{"compound": "bare monoclinic HfO2(001)", "system": "surface Hf atom (bonded to 6 O, and to O of the adsorbate; 1.1 Å below the adsorbate-free surface's top heavy atom) beside intact adsorbed hexafluoroacetylacetone (enol), coverage 0.95 per nm²", "method": "r²SCAN+rVV10", "remark": "the surface is metastable, as it has a lower form; at best metastable, as a reacted form is lower; a bond of the surface opens", "smallest bond length d(Hf–O) [Å]": 2.00, "length of the longest hafnium–oxygen bond [Å]": 2.30, "surface–adsorbate Hf–O bond length [Å]": 2.23}